Calculated properties

With r²SCAN ΔSCF on r²SCAN+rVV10 geometries, we obtain for a surface Hf atom (bonded to 6 O and H; 1.6 Å below the adsorbate-free surface's top heavy atom; one of 2 alike) beside intact adsorbed SiH4 on hydroxylated monoclinic HfO$_{2}$(-111) surface (2.3 terminal OH/nm², 2.3 bridging OH/nm²) (surface concentration Γ = 0.76 nm⁻²) (remark: its lab check passed, but had no case like this; its calibration, in a metal, may not carry over; less sure for a transition metal in a compound) a core-level Hf 4f7/2 binding energy (from the vacuum level of the adsorbate-free surface, calibrated to one measured line) of 21.39 eV.